hexagonal CdSnSe2 (P-6m2) (lattice fixed to that of CdSnS2) was studied in rVV10, where its density of states within about 0.2 eV of the Fermi level equals 0.418 states/eV per atom.
Within PBE+D3(BJ), Sn2Ge5Si (P3m1) (+3.6% shear strain between [0001] and [11-20]) is found to have a density of states within about 0.2 eV of the Fermi level of 0.108 states/eV per atom.